We ran ωB97M-V/SMD//B3LYP-D4 on the transition state of the aqueous hydrolytic cleavage of W-O in WO2(OH)-OWO2OH (WO3 model cluster) (3 further explicit waters, in pure water, hydrolysis; at this point: W-O breaks) and found that its Wiberg bond order (WBO) of the tungsten–oxygen bond to the leaving group is 0.05 and its IAO partial charge of the leaving oxygen atom is -0.72 e.